Simulation summary

Formula, System, Theory, Remark, Result
a-InGaZnO4 (cooling rate 270 K/ps), "In atom (neighbours O at 2.07, 2.10, 2.15 and 2.29 Å; nearest metal Zn at 3.16 Å; 2.15 Å from the defect) with the most spin in its sphere at an O vacancy (charge +1; the missing O was bonded to 2 In and 1 Zn; nearest metals Zn at 1.9 Å, In at 2.2 Å, In at 2.5 Å, Zn at 2.8 Å and Zn at 3.1 Å)", LAK on r2SCAN geometries, a learned potential made the glass; this form is never the stable one in HSE06, l = 0 component of the spin population in the atom's PAW augmentation sphere 0.103 electrons; p-projected spin density integrated over the atomic PAW sphere 0.072 electrons; d-projected spin population within the atomic PAW sphere 0.003 electrons
a-HfO2 (6.7 OH/nm²), "reaction O-H* + HfCp2Me2 → O-Hf(C5H5)2Me* + CH4 (HfCp2Me2 = bis(cyclopentadienyl)dimethylhafnium) at a full inhibitor layer of bis(dimethylamino)dimethylsilane (bound by SiMe2(NMe2)2 + H* → SiC4H12N* + C2H7N; 1.7 per nm²), lateral cell area 1.19 nm², under 10 Pa of gas", transition-state theory on ωB97M-V//r2SCAN+rVV10, not checked against measurements; one patch of a glass that a learned potential made; with estimated vibrations, "E_a(from adsorbed state, 250 °C) in the Arrhenius rate law 1.99 eV; log10[k(250 °C)/s⁻¹] for the adsorbed precursor state reacting -7.9; log10 of the reverse rate constant in s⁻¹ at 250 °C -9.1; decadic logarithm of the reaction probability per incident molecule at 250 °C -19.5"